{"formula": "GeSi7Sn2", "sg": "Imm2", "xc": "PET-OMAD-S (machine-learned potential)", "arithmetic mean of the Voigt and Reuss shear moduli [GPa]": 35.66, "Young's modulus (Voigt–Reuss–Hill average) [GPa]": 91.90, "ν_VRH": 0.288, "Vickers hardness predicted by an empirical model [GPa]": 5.385, "polycrystalline longitudinal sound velocity [km s⁻¹]": 5.701, "shear sound speed (polycrystalline) [km s⁻¹]": 3.108}
{"formula": "calcite-type lutetium borate", "xc": "r²SCAN", "arithmetic mean of the Voigt and Reuss shear moduli [GPa]": 70.51, "Young's modulus (Voigt–Reuss–Hill average) [GPa]": 184.5, "elastic stiffness constant C11 [GPa]": 300.8, "elastic stiffness constant C12 [GPa]": 126.7, "elastic stiffness constant C13 [GPa]": 113.0, "elastic stiffness constant C33 [GPa]": 184.2}